solid Si3O2Cl8 (SMILES Cl[Si](Cl)(Cl)O[Si](Cl)(Cl)O[Si](Cl)(Cl)Cl), molecular crystal, space group Pnma, Z = 4 by rev-vdW-DF2 (remark: this method missed its lab check on differences between like compounds; this functional's sublimation energies depend on the pseudopotentials) => energy of sublimation in the static-lattice approximation 95.0 kJ/mol, enthalpy of sublimation at 298 K 90.1 kJ/mol, energy cost of breaking up the lattice into free molecules without geometry relaxation 98.1 kJ/mol, single-molecule energy change on optimisation in vacuo from the solid-state geometry -3.1 kJ/mol
sublimation 1/2 Zn2(C8H18NO)2(Et)2(s) → ZnC10H23NO(g) (C8H18NO has SMILES CC(CN(C)C)C(C)(C)[O-]), P21/c molecular crystal with 2 formula units in the primitive unit cell by r2SCAN+rVV10//rev-vdW-DF2 (remark: the same calculation in rev-vdW-DF2 missed its lab check on differences between like compounds) => energy of sublimation in the static-lattice approximation 166.9 kJ/mol, enthalpy of sublimation at 298 K 163.0 kJ/mol